Computed values

With r²SCAN+U shifted to the HSE06 gap, we obtain for MnPaReO6 (P-31c) an ordinary refractive index at 589 nm of 1.57 and a refractive index along the c axis at 589 nm of 1.79.